Simulation summary

1. B-Nb2O5 (space group C2/c), Au on Nb's site: DFT-r2SCAN gold Bader net charge at a total defect charge of +4 1.83 e, gold Bader net charge at a total defect charge of +3 1.80 e, gold Bader net charge at a total defect charge of 0 1.85 e, gold Bader net charge at a total defect charge of -2 1.39 e, gold Bader net charge at a total defect charge of -3 1.14 e, gold Bader net charge at a total defect charge of -4 0.66 e